First-principles data

Formula & Symmetry & Case & Theory & Remark & Result & experimental value \\
\hline
Ga$_{2}$PdPtTi$_{2}$ & P$\bar{6}$m2 & Pb substitutional on Ga (PbGa) (next to 3 Pd, 2 Pt and 6 Ti), 1/12 substitution & r2SCAN+SOC & - & density of states within about 0.4 eV of the Fermi level 0.645 states/eV per atom & - \\
HgS$_{4}$Se$_{2}$Zn$_{5}$ & P3m1 & As substitutional on S (AsS) (site 1 of 4), 1/16 substitution & HSE & - & calculated gap between filled and empty levels 0.000 eV & - \\
AsGa$_{3}$In$_{2}$Sb$_{4}$ (100) surface & Imm2 & 8.7 Å thin film & r2SCAN+SOC & doubtful: it includes the strain energy of another functional's geometry & surface energy 0.48 J/m² & - \\
vanadium & - & (0001)-cut slab, approx. thickness 11 Å, Nb instead of the outermost V & HSE & - & density of states within about 0.2 eV of the Fermi level 1.109 states/eV per atom & - \\
Ge$_{2}$LaNi$_{2}$Zr (11$\bar{2}$0) surface & P$\bar{3}$m1 & 4.2 Å thin film & HSE & - & work function 3.59 eV & - \\
AgInNi$_{2}$ (10$\bar{1}$0) surface & P$\bar{3}$m1 & 10.2 Å thin film & HSE & - & density of states within about 0.2 eV of the Fermi level 0.333 states/eV per atom & - \\
Ag$_{2}$AlLa$_{8}$ (010) surface & C2/m & 7.7 Å thin film & r²SCAN & doubtful: the cells may differ in a second way, such as a distortion that only some of them made, so their differences needn't come from the stated change & surface energy 0.84 J/m² & - \\
Au$_{5}$Hf & Cmmm & - & HSE & doubtful: it includes the strain energy of another functional's geometry & formation energy -0.25 eV per atom & - \\
CdPb$_{4}$S$_{2}$Se$_{3}$ & Cm & - & GGA-PBEsol & - & volume 26.0 Å³ per atom & - \\
CuGe$_{2}$Sr$_{2}$ (001) surface & C2/m & 9.9 Å thin film & r²SCAN & - & surface energy 0.81 J/m² & - \\
SrCaW2O8 & P2 & - & GGA-PBEsol & - & bulk modulus 82 GPa & - \\
AsLaSSr & R3m & - & SCAN & doubtful: it includes the strain energy of another functional's geometry & formation energy -2.06 eV per atom & - \\
ScCoCuIn & F-43m & neutral Co-on-In antisite, 32-atom cell & r²SCAN & - & mean outward shift of the defect site's first shell of neighbours -0.126 Å; largest shift of a host atom 0.158 Å & - \\
antifluorite lithia & - & Sn substitutional on Li (SnLi), 1/16 substitution & BEEF-vdW & doubtful: it includes the strain energy of another functional's geometry & substitution energy 5.95 eV & - \\
rutile molybdenum dioxide (101) surface & - & 7.8 Å thin film & vdW-DF2 & doubtful: it includes the strain energy of another functional's geometry & surface energy 1.29 J/m² & - \\
Sc3GaO6 & Cmc21 & In substituting for Ga, 1 in 4 & GGA-PBEsol & - & calculated widest gap near the Fermi level 3.462 eV; calculated gap between filled and empty levels 3.462 eV & - \\
Cd3Zn2Te5 & I-4m2 & (100) surface, 8.9 Å film & r²SCAN & - & electron affinity 3.54 eV & - \\
CaS$_{2}$Se$_{2}$Sr & Pnc2 & - & GGA-PBEsol & - & hole mass (harmonic mean over directions) 0.442 m_e; shear modulus (Hill average) 31.22 GPa; Young's modulus (Hill average) 78.31 GPa; highest zone-centre vibration of the computed cell 372.1 cm⁻¹; energy of mixing from SrCaSe4 and SrCaS4 in the P4/nbm structure 16.13 meV/atom; Poisson's ratio (Hill average) 0.254 & - \\
Na2SO3 & P-3 & neutral O vacancy, 36-atom cell, from the pure elements & r²SCAN & - & formation energy 4.03 eV & - \\
Ga$_{5}$Ge (100) surface & Cmmm & 11.7 Å thin film & r²SCAN & doubtful & density of states within about 0.2 eV of the Fermi level 0.384 states/eV per atom & - \\
Pb$_{5}$SSe$_{2}$Te$_{2}$ & Fmm2 & Sb substitutional on Te (SbTe) (site 1 of 2), 1/6 substitution & SevenNet-0 (machine-learned potential) & - & substitution energy 0.90 eV & - \\
AgCoHf$_{4}$ (101) surface & P4/mmm & 9.1 Å thin film & GGA-PBEsol & - & mean distance to the nearest neighbour 2.755 Å; distance between the film's outermost nuclei 8.007 Å; shortest distance between two atoms 2.434 Å & - \\
CrLaOSe$_{2}$ (010) surface & C2/m & 3.9 Å thin film & r2SCAN+rVV10 & - & work function 4.92 eV & - \\
strontium iron niobate & P2$_{1}$/c & - & PBEsol+U & not the ground state & calculated widest gap near the Fermi level 1.206 eV; calculated gap between filled and empty levels 1.206 eV & Sr2FeNbO6 (cubic double perovskite, Fm-3m): band gap 2.06 eV \\